Simulation summary

* C₁₄H₁₄AgN₅O₂ [P2/c]: r2SCAN+rVV10 electron mass 17° off the a-axis 2.4 m_e, electron effective mass at 17° from the normal to the ab plane 8.3 m_e
* InTe [P6̄m2]: r2SCAN+rVV10 ab-plane effective electron mass 0.25 m_e, me* along c 0.34 m_e [experiment: InTe (tetragonal, I4/mcm): electron mass 0.09 m_e]
* NiSO₄ [Cmcm]: r2SCAN+U electron effective mass along a 2.1 m_e, me* along c 16 m_e
* CoF₃ [P4/mbm]: r2SCAN+U ab-plane effective electron mass 20 m_e
* CaAgCsCl₄ [P2₁/m]: r2SCAN+rVV10 electron mass 6° off the a-axis 0.51 m_e, effective mass of electrons in the plane perpendicular to that direction 0.48 m_e
* RbFeSeS [C2/m]: r2SCAN+rVV10 electron effective mass along b 3.3 m_e, me* along c 18 m_e, electron effective mass m* parallel to the reciprocal axis a* 29 m_e
* Bi2WO6 [P42/mnm]: DFT-r2SCAN ab-plane effective electron mass 0.49 m_e, me* along c 1.4 m_e
* CdRbSb [P6₃/mmc]: r2SCAN+rVV10 ab-plane effective electron mass 0.036 m_e, me* along c 0.60 m_e